DFT results

We ran r2SCAN0 on Rh2AlGa [P2_1, No. 4] (remark: doubtful: it includes the strain energy of another functional's geometry) and found that its excess enthalpy over a mechanical mixture of P213 RhAl and P213 RhGa is 0.378 meV/atom.